crystal, space group, system, method, remark, result
"free-standing Hf0.5Zr0.5O2 slab (parent phase: non-polar orthorhombic Pbcn, orientation: (001), cation layers: 6)", -, "orientation given in the axes of a 5.0 × 5.7 × 5.2 Å cell, Hf planes alternating with Zr planes, 2 H2O per surface, in-plane cell area 28 Å²", LDA on r2SCAN+rVV10 geometries, the same calculation in r2SCAN+rVV10 missed its lab check, "surface energy σ (mean of both faces, relative to the crystal and free H2O at 0 K) -0.59 J/m^2; [E(slab + n H2O) − E(bare slab) − n E(H2O)]/n -2.109 eV"
single gas-phase pair of neutral Tc and Pt atoms, -, "lowest state identified, atoms colliding head-on, vs. initial relative kinetic energy", scalar-relativistic ωB97M-V, "not checked against measurements; lacks spin-orbit coupling, which matters here", r_min at 1 eV 1.846 Å; r_min at 3 eV 1.773 Å; r_min at 10 eV 1.611 Å; r_min at 30 eV 1.416 Å; r_min at 100 eV 1.182 Å
a-SiO2 (4.1 OH/nm²), -, "reaction O-H* + Zr(NMe2)4 → O-Zr(NMe2)3* + HNMe2 (Zr(NMe2)4 = tetrakis(dimethylamido)zirconium) at a full inhibitor layer of bis(dimethylamino)dimethylsilane (bound by SiMe2(NMe2)2 + H* → SiC4H12N* + C2H7N; 2.1 per nm²), less one molecule per cell,, 10 Pa gas pressure, 1.45 nm² cell", transition-state theory on r2SCAN+rVV10, not checked against measurements; an upper limit; one patch of a glass that a learned potential made; the reference layer relaxed to a lower form; the slab has a lower form; with estimated vibrations, "log10 of the net turnover frequency in s⁻¹ at 150 °C, neglecting competing reactions 4.2; log10 of the net turnover frequency in s⁻¹ at 250 °C, neglecting competing reactions 4.1; log10 of the net turnover frequency in s⁻¹ at 350 °C, neglecting competing reactions 4.1"
the reaction Ru(dmpd)* → Ru(CH3C(CH)CHC(CH2)CH3)* + H* on Ru(0001), -, "dmpd: 2,4-dimethylpentadienyl", optB88-vdW//rev-vdW-DF2, this method puts whole depositions too far uphill, reaction energy for separately adsorbed reactants and products -0.30 eV
wurtzite GaN with 12.5% Zn and 4.17% W on the cation sublattice, -, "fully relaxed, single Ga40Zn6W2N48 SQS, single domain", DFT-r2SCAN, the same calculation in r2SCAN+rVV10 missed its lab check, "piezoelectric modulus d33 2.8 pm/V; piezoelectric modulus d31 -1.4 pm/V; piezoelectric modulus d15 -2.6 pm/V; effective piezoelectric coefficient d33,f of a clamped film along c 2.05 pm/V"
AlCl3 adsorbed on graphite(0001), -, "undissociated, 0.77 molecules/nm²", r2SCAN+rVV10, -, surface preparation energy (distortion to the adsorption geometry) 0.02 eV; adsorbate distortion energy 0.11 eV; interaction energy between the distorted adsorbate and distorted surface -0.70 eV; nonlocal dispersion contribution to the adsorption energy -0.36 eV; ΔZPE_ads 0.01 eV; highest adsorbate harmonic frequency 598 cm^-1
"HNEt2 adsorbed on bare CoSi2(111), ending in a Si-Co-Si trilayer", -, "undissociated, 0.91 molecules/nm²", r2SCAN+rVV10, -, "Bader charge on the adsorbate (net, positive for electron loss) -0.02 e; change in surface work function due to the adsorbate -1.44 eV"
amorphous In-Ga-Zn oxide (In:Ga:Zn = 2:2:1), -, "O atom (bonded to 3 In and 1 Ga at 1.86 to 2.41 Å), defect-free, quenched sample 8", LAK on r2SCAN geometries, such values missed their lab check; a learned potential made the glass, ¹⁷O quadrupole coupling constant (C_Q) -2.80 MHz
the gas-phase dissociative ionization e⁻ + CrO(OH) → CrO + OH⁺ + 2 e⁻, -, -, ωB97M-V//ωB97X-D3(BJ), not checked against measurements, reaction threshold energy from thermochemistry at 0 K 17.50 eV
monoclinic HfO2, "P21/c, no. 14", "(Si_Hf–H_i) defect complex, charge 0, spin 1/2, about C1 symmetry, nucleus: Hf with 7 O at 2.04 to 2.24 Å, 3.37 Å from the atom with the most spin", DD-PBE0 on HSE06 geometries, this charge is never the stable one, atomic spin population (Voronoi partitioning) 0.006 electrons
Cl-adsorbed β-Si3N4(10-10) (1.5 atoms/nm² added to the pristine surface), -, surface area of 1.32 nm² per cell, rev-vdW-DF2//r2SCAN+rVV10, "a rebuilt layer, which a real surface needn't reach", "ΔV_vac relative to the unmodified surface, referenced to the bulk-like potential in the slab interior -0.23 eV"
WSi2 (tungsten silicide), "I4/mmm, no. 139", "(112) facet, outer planes as cut: Si/W/Si/Si at depths of 0.0/0.7/1.3/2.0 Å, axes: 3.2 × 3.2 × 7.9 Å", RPBE//rev-vdW-DF2, not checked against measurements, surface energy σ 2.22 J/m^2